Simulation summary

- ordered In$_{0.25}$Ga$_{0.5}$Al$_{0.25}$Sb in Aem2, orthorhombic: HSE calculated band gap 0.92 eV